First-principles data

With r2SCAN, we obtain for Ta<sub>4</sub>NiGa [I422] a shear modulus of 90 GPa and a tensile modulus of 236 GPa.
With PBEsol, we obtain for CaLa<sub>2</sub>C [P-3m1] a shear modulus of 12 GPa and a tensile modulus of 32 GPa.
Calculations on Bi<sub>6</sub>SeO<sub>12</sub> [R-3] with r2SCAN yield a shear modulus of 18 GPa and a tensile modulus of 49 GPa.
With r2SCAN+rVV10, we obtain for RbScMo<sub>2</sub>O<sub>8</sub> [P-3m1] a shear modulus of 21 GPa and a tensile modulus of 53 GPa.
Calculations on ordered Hf<sub>0.25</sub>Zr<sub>0.75</sub>O<sub>2</sub> [I-42m] with r2SCAN yield a shear modulus of 67 GPa and a tensile modulus of 180 GPa.
Calculations on Li4Sr2MgSi2N6 [C2/m] with r2SCAN yield a shear modulus of 74 GPa and a tensile modulus of 176 GPa.
With r2SCAN, we obtain for Lu2Cu2In [P4/mbm] a shear modulus of 42 GPa and a tensile modulus of 109 GPa.
With r2SCAN+rVV10, we obtain for chalcopyrite BeSiAs<sub>2</sub> [I-42d] a shear modulus of 64 GPa and a tensile modulus of 154 GPa.
With r2SCAN, we obtain for Mg<sub>3</sub>ZnGa<sub>3</sub> [C2/m] a shear modulus of 23 GPa and a tensile modulus of 61 GPa.
With r2SCAN, we obtain for LiPd2Sn [Fm-3m] a shear modulus of 29 GPa and a tensile modulus of 80 GPa.
Calculations on K<sub>2</sub>NaCuF<sub>6</sub> [Fm-3m] with r2SCAN+U yield a shear modulus of 31 GPa and a tensile modulus of 78 GPa.
Calculations on Ba<sub>2</sub>Cu(PO<sub>4</sub>)<sub>2</sub> [C2/m] with r2SCAN+U yield a shear modulus of 27 GPa and a tensile modulus of 72 GPa.
Calculations on Sr<sub>2</sub>ZnSbP [Cmc2<sub>1</sub>] with r2SCAN+rVV10 yield a shear modulus of 29 GPa and a tensile modulus of 72 GPa.
With r2SCAN, we obtain for Hf<sub>15</sub>SiO<sub>32</sub> [P1] a shear modulus of 91 GPa and a tensile modulus of 236 GPa.
With r2SCAN+rVV10, we obtain for Sc<sub>3</sub>Se<sub>3</sub>S [Pm-3m] a shear modulus of 57 GPa and a tensile modulus of 140 GPa.
Calculations on Cs<sub>2</sub>NaTmCl<sub>6</sub> [Fm-3m] with r2SCAN yield a shear modulus of 13 GPa and a tensile modulus of 33 GPa.
Calculations on Zr4Fe2N [Fd-3m] with r2SCAN yield a shear modulus of 69 GPa and a tensile modulus of 178 GPa.
Calculations on Cu<sub>2</sub>SnSe<sub>2</sub>S [Cmc2<sub>1</sub>] with r2SCAN yield a shear modulus of 26 GPa and a tensile modulus of 69 GPa.
Calculations on Hf<sub>2</sub>ZnN [Cmcm] with r2SCAN+rVV10 yield a shear modulus of 110 GPa and a tensile modulus of 272 GPa.
Calculations on CaTi<sub>3</sub>N<sub>4</sub> [R-3m] with r2SCAN yield a shear modulus of 172 GPa and a tensile modulus of 416 GPa.
Calculations on Mg<sub>2</sub>ZnP<sub>2</sub> [P3m1] with r2SCAN+rVV10 yield a shear modulus of 37 GPa and a tensile modulus of 94 GPa.
With r2SCAN+rVV10, we obtain for CsAg<sub>2</sub>NbSe<sub>4</sub> [Ama2] a shear modulus of 7 GPa and a tensile modulus of 19 GPa.
Calculations on HfGeVO<sub>6</sub> [P2/c] with r2SCAN+U yield a shear modulus of 114 GPa and a tensile modulus of 294 GPa.
Calculations on ordered ScMg<sub>0.75</sub>Zn<sub>0.25</sub> [P4/mmm] with PBEsol yield a shear modulus of 27 GPa and a tensile modulus of 71 GPa.
Calculations on zircon LuVO<sub>4</sub> with r2SCAN+D4 yield a shear modulus of 59 GPa and a tensile modulus of 156 GPa.
Calculations on pyrite-type CdSe<sub>2</sub> with r2SCAN yield a shear modulus of 21 GPa and a tensile modulus of 57 GPa.
Calculations on NaBa<sub>3</sub>PdO<sub>6</sub> [R-3c] with r2SCAN yield a shear modulus of 43 GPa and a tensile modulus of 112 GPa.
Calculations on Zr<sub>2</sub>TiSi<sub>2</sub> [P4/mbm] with r2SCAN yield a shear modulus of 99 GPa and a tensile modulus of 241 GPa.
Calculations on Nb<sub>3</sub>P<sub>2</sub> [Pnma] with r2SCAN+rVV10 yield a shear modulus of 96 GPa and a tensile modulus of 250 GPa.
Calculations on NiRh3O6 [P2/m] with r2SCAN yield a shear modulus of 85 GPa and a tensile modulus of 226 GPa.
With r2SCAN, we obtain for SrPtZn<sub>4</sub> [P-6m2] a shear modulus of 28 GPa and a tensile modulus of 75 GPa.
With r2SCAN+rVV10, we obtain for CaSb<sub>2</sub>Te<sub>4</sub> [R-3m] a shear modulus of 20 GPa and a tensile modulus of 50 GPa.